Computed values

When an O atom (bonded to 2 In and 2 Zn; 2.86 Å from the defect) at an O vacancy holding one H (charge -1; as H on metal; the missing O was bonded to 2 In, 1 Ga and 1 Zn; nearest metals In at 1.3 Å, In at 2.1 Å, Ga at 2.3 Å, Zn at 2.7 Å and Ga at 3.4 Å) in a-InGaZnO₄ cooled at a rate of 3 × 10¹² K/s is calculated with r2SCAN (remark: such values missed their lab check; a learned potential made the glass; metals trap two of the electrons, and in HSE06 such forms are almost never as stable as charge +1), the ¹⁷O quadrupole coupling constant (C_Q) is 3.12 MHz and the EFG asymmetry parameter η is 0.33.